Calculated properties

trigonal In3N2Sb (space group P31m) / PBEsol / density of states within about 0.4 eV of the Fermi level 0.224 states/eV per atom
monoclinic HfTi2PdNi3P4 (space group Pm), at p = 2 GPa / PBEsol / density of states within about 0.4 eV of the Fermi level 0.373 states/eV per atom
Nb2NiAl3 (space group P63/mmc), -2.4% biaxial strain in the (10-10) plane / HSE06 / density of states within about 0.4 eV of the Fermi level 0.278 states/eV per atom
La2ScNi9 (space group R-3m) / SOGGA / density of states within about 0.4 eV of the Fermi level 1.012 states/eV per atom
monoclinic Zr2Se3Te (space group C2/m), [010] axis strained by +1.5%, remaining dimensions unchanged / rev-vdW-DF2 / density of states within about 0.4 eV of the Fermi level 0.219 states/eV per atom / energy relative to the unstrained cell 1.361 meV/atom / uniaxial stress, positive in tension 1.226 GPa
Sc2TiN3 (space group Cmcm) / PBEsol / density of states within about 0.4 eV of the Fermi level 0.219 states/eV per atom / shear modulus (Hill average) 184.9 GPa / Young's modulus (Hill average) 441.3 GPa / highest zone-centre vibration of the computed cell 589.5 cm⁻¹ / Poisson's ratio (Hill average) 0.194 / longitudinal speed of sound in a polycrystal 10.09 km/s
monoclinic ZrMoSn2S8 (space group C2/m), uniaxially strained by -1.2% along [100] / r²SCAN / density of states within about 0.4 eV of the Fermi level 0.427 states/eV per atom / energy relative to the unstrained cell 0.909 meV/atom / uniaxial stress, positive in tension -0.925 GPa
orthorhombic La2NiSb (space group Pnma), uniaxially strained by +2% along [001] / PBEsol / density of states within about 0.4 eV of the Fermi level 0.844 states/eV per atom / energy relative to the unstrained cell 1.541 meV/atom / uniaxial stress, positive in tension 0.938 GPa
tetragonal La5Ga2Sn (space group I4/mcm) / LDA / density of states within about 0.4 eV of the Fermi level 1.188 states/eV per atom
4Hb-tantalum disulfide, biaxially strained by +1% in the (0001) plane / r2SCAN+rVV10 / density of states within about 0.4 eV of the Fermi level 0.521 states/eV per atom
rhombohedral W6Ni7 (space group R-3m) / PBEsol / density of states within about 0.4 eV of the Fermi level 1.067 states/eV per atom
BaSrZrTaO6 (space group P42/mmc) / HSE06 / density of states within about 0.4 eV of the Fermi level 0.173 states/eV per atom